Simulation summary

* PFO_ads on ruthenium (0001): RPBE//rev-vdW-DF2 (remark: the same calculation in rev-vdW-DF2 missed its lab check) formation energy referenced to gas-phase H2O, PH3, HF and H2 -1.72 eV
* low-density a-InGaZnO4 (ρ = 4.75 g/cm³), O atom (bonded to 1 In, 1 Ga and 1 Zn; 2.76 Å from the defect) at an O vacancy holding two H (charge 0; as two H on metals; the missing O was bonded to 1 In and 3 Zn; nearest metals Zn at 1.9 Å, In at 2.0 Å, Zn at 2.1 Å, Zn at 2.9 Å and Zn at 3.1 Å): LAK on r²SCAN geometries (remark: such values missed their lab check; a learned potential made the glass) ¹⁷O QCC (C_Q) 4.41 MHz
* Ti(CH3)Cl3 + SiH2Cl2 → TiCl4 + SiH2ClCH3 (gas-phase ligand exchange): ωB97M-V//ωB97X-D3(BJ) (remark: not checked against measurements) enthalpy of reaction at 298 K -60.5 kJ mol⁻¹, reaction free energy ΔG at 100 °C and 1 bar -56.2 kJ mol⁻¹, reaction free energy ΔG at 200 °C and 1 bar -54.9 kJ mol⁻¹, reaction free energy ΔG at 300 °C and 1 bar -53.5 kJ mol⁻¹, reaction free energy ΔG at 400 °C and 1 bar -52.0 kJ mol⁻¹
* gaseous S(O)H2⁻, doublet, in loosely held pieces, anion of: dihydridooxosulfur: ωB97X-D3(BJ) r(S-O) 3.121 Å, shortest S–H distance 1.342 Å
* Si(111), with one H on each top Si atom, then modified (added H: 5.2 per nm²), recoil ejection of SiH3 from the surface, one run with SiH3 recoiling as a unit at an initial 3.931 eV along the outward normal, bound to the surface by 1 Si–Si bond, its Si starting 0.55 Å below the uppermost atom, 1.15 nm² supercell at 0 K: r²SCAN molecular dynamics maximum restoring force on SiH3 2.07 eV/Å, SiH3 height relative to its initial position at maximum force 0.68 Å, SiH3 exit angle relative to the normal as it clears the surface 2 °, E∥ of SiH3 as it clears the surface 0.00 eV, kinetic energy of the SiH3 group about its centre of mass as it comes free 0.00 eV, kinetic energy in the slab upon escape of the SiH3 species 0.29 eV
* amorphous SiO2 (low density), one Cl2 molecule, diffusion bottleneck of a single cell, in an Si9O9 ring, centered 2.3 Å from the closest atom of the guest-free glass, closest contact d(Cl–O) = 2.68 Å: r²SCAN on r²SCAN+rVV10 geometries (remark: not checked against measurements; the glass is a bond-switching model) permeation barrier (highest point on the lowest-barrier path through the glass, relative to the free gas) 1.21 eV, energy barrier for diffusion along the easiest path through the glass (highest point minus lowest-energy site) 1.36 eV
* magnesium-doped HfO2 in the polar Pca2_1 phase, Mg on 3.12% of cation sites with compensating V_O on 1.56% of O sites, uniform switching through the tetragonal structure, (111) film, ε_biax = -1%, one quasirandom Hf31MgO63 cell: HSE06 on r²SCAN+rVV10 geometries (remark: not checked against measurements) transition-state energy for polarization switching, relative to the initial polar state 63.2 meV per formula unit
* clean monoclinic ZrO2(-111) slab, C atom (bonded to 3 H and Si; one of 6 alike) of intact adsorbed SiMe3(NHSiMe3), surface coverage 0.75 nm⁻²: r²SCAN ΔSCF on r²SCAN+rVV10 geometries (remark: its lab check passed, but had no case like this; at best metastable, as a reacted form is lower) C 1s core-level binding energy (CLBE, from the surface's pre-adsorption vacuum level, aligned to one measured peak) 289.60 eV
* bare C54-TiSi2(001) vs. a-SiO2 (4.1 OH/nm²), initial uptake of HfCl4 after the inhibitor ethanol (100 Pa; a layer with a one-molecule gap in each cell wherever it stays), p_precursor = 10 Pa: transition-state theory on optB88-vdW//r²SCAN+rVV10 (no better than guessing on published processes) (remark: r2SCAN+rVV10 missed its lab check on sticking probabilities; first steps on ideal surfaces, not a film's selectivity; one patch of a glass that a learned potential made; the limits are for a further step that takes 1 s or no time; the slab has a lower form; this approach missed its lab check on selectivity; uptake on TiSi2(001) is rough) lower-bound log₁₀ uptake-rate ratio, TiSi2(001)/SiO2, at 150 °C -6.1, lower-bound log₁₀ uptake-rate ratio, TiSi2(001)/SiO2, at 250 °C -8.3, lower-bound log₁₀ uptake-rate ratio, TiSi2(001)/SiO2, at 350 °C -9.7, upper limit of the common logarithm of the ratio of the uptake rate on the (001) surface of TiSi2 to that on SiO2 at 150 °C 0.0, upper limit of the common logarithm of the ratio of the uptake rate on the (001) surface of TiSi2 to that on SiO2 at 250 °C 0.0, upper limit of the common logarithm of the ratio of the uptake rate on the (001) surface of TiSi2 to that on SiO2 at 350 °C 0.1
* vitreous Ta2O5, reaction Ta-O + H2O → Ta-OH + H-O of one molecule with one Ta-O bond, one site chosen for a low-lying TS, d(Ta–O) = 1.85 Å, ∠Ta–O–Ta = 134°, 5 O on the attacked Ta, 2 Ta on the leaving O: r²SCAN+rVV10 (remark: a learned potential made the glass; other bonds change too; the attacked bond doesn't fully break; a higher saddle may lie on the way) ZPE correction to the barrier measured from the separated reactants (free gas and empty glass) -0.01 eV
* bare hexagonal La2O3(0001), reaction MoO2Cl2 → MoO2Cl* + Cl* (dissociative adsorption), 1.20 nm² supercell: HSE06-D3(BJ)//r²SCAN+rVV10 (remark: not checked against measurements) adsorption energy before reaction (negative if bound) -2.84 eV, ΔE_rxn from the separated reactants to the product -3.54 eV
* V3B4 (Immm), (011) surface orientation, in-plane transport direction orthogonal to [100], no grain boundaries, purely diffuse surface scattering: r²SCAN + a Boltzmann size-effect model (remark: not checked against measurements; its bulk resistivity comes from a calculation that missed its lab check) 295 K resistivity of a 5 nm-thick film 19.9 μΩ-cm, 295 K resistivity of a 10 nm-thick film 15.3 μΩ-cm, 295 K resistivity of a 20 nm-thick film 12.8 μΩ-cm